DFT results

We ran rVV10 on C4F6 [R-3m, #166] (remark: doubtful) and found that its effective mass of electrons is 6.83 m0.
We ran DFT (r2SCAN) on Cs2KYBr6 [Fm-3m, #225] (ε_biax = +1.2% in the (001) plane) (remark: doubtful: two programs disagree under PBEsol) and found that its effective mass of electrons is 1.35 m0.
When CaMgSn2P4 [I-4] is calculated with DFT (PBEsol), the effective mass of electrons is 0.16 m0.
When C6H12N2O8 [P-1, #2] (under 2 GPa) is calculated with HISS (remark: doubtful), the effective mass of electrons is 3.57 m0.
We ran DFT (PBEsol) on NaSrHfNbO6 [F-43m, #216] and found that its effective mass of electrons is 0.48 m0.
We ran DFT (PBEsol) on CsKZn2P2 [P-3m1] and found that its effective mass of electrons is 0.40 m0.
When YAlCO [P63mc, #186] is calculated with revTPSS, the effective mass of electrons is 0.46 m0.
We ran hybrid DFT (HSE06) on NaAgTlPO4 [I-4] (on the lattice of KNaTlPO4) and found that its effective mass of electrons is 0.64 m0.
We ran DFT (PBEsol) on Mg3CdO4 [Cmmm] and found that its effective mass of electrons is 0.27 m0.
We ran DFT-LDA on tritantalum pentanitride (Ta3N5) [Cmcm, #63] (applied [001]–[010] shear of +4.5%) and found that its effective mass of electrons is 0.39 m0.
We ran DFT (r2SCAN) on BeCu2SiTe4 [I-42m, #121] and found that its effective mass of electrons is 0.26 m0.
When In2CS [I-42d, #122] (+1.5% uniaxial strain parallel to [110]) is calculated with DFT (PBEsol), the effective mass of electrons is 0.07 m0.